Calculated properties

Formula	Space group	System	Functional	Remark	Result
cubic LiPdZn2	Fm-3m, #225	pressurized to 5 GPa	r²SCAN	-	calculated band gap Eg 0.0 eV
trigonal PbSn2Se3	P-3m1, #164	-	PBEsol	without LO-TO splitting	maximum zone-center phonon frequency (no LO-TO splitting) 158 cm-1